{"compound": "monoclinic ZrO2", "space_group": "P21/c", "system": "Sr on Zr's site, net spin 1 μB at charge -1 and 0 μB at charge -2", "method": "DD-r2SCAN", "remark": "one charge is never the lowest (negative U); the host also self-traps holes; from an extrapolated curve; such barriers missed their lab check, and real ones can be far lower", "classical hole capture barrier at charge -2 from the configuration coordinate diagram [eV]": 0.00, "hole capture barrier from Marcus theory (initial charge state -2) [eV]": 0.00}
{"compound": "alpha-aluminum(III) oxide", "system": "interstitial iron (Fe_i), net spin 2 μB at charge +2 and 3 μB at charge +1, in a metastable form at charge +2", "method": "HISS", "remark": "a lower electronic state was found; such barriers missed their lab check, and real ones can be far lower", "classical activation energy for electron capture at charge +2, from the CC diagram [eV]": 1.46, "Marcus barrier for electron capture in charge state +2 [eV]": 1.51, "hole capture barrier from Marcus theory (initial charge state +1) [eV]": 1.60}
{"compound": "beta-Ga2O3", "space_group": "C2/m", "system": "Se on O's site, on the O site with 4 Ga neighbours at a mean 2.01 Å, net spin 0 μB at charge +6 and 1 μB at charge +5", "method": "HSE06", "remark": "it has rearranged away from the named sites; one charge is never the lowest (negative U); an unsure charge correction; the host also self-traps holes; such barriers missed their lab check, and real ones can be far lower", "classical hole capture barrier at charge +5 from the configuration coordinate diagram [eV]": 0.12}
{"compound": "diamond cubic Si", "space_group": "Fd-3m", "system": "interstitial F next to interstitial O, net spin 1 μB at charge 0 and 0 μB at charge -1, in a metastable form at charge -1", "method": "HSE06", "remark": "one charge is never the lowest (negative U); one charge would lose its carrier to a band; such barriers missed their lab check, and real ones can be far lower", "classical activation energy for electron capture at charge 0, from the CC diagram [eV]": 0.07, "Marcus barrier for electron capture in charge state 0 [eV]": 0.07, "hole capture barrier from Marcus theory (initial charge state -1) [eV]": 1.78}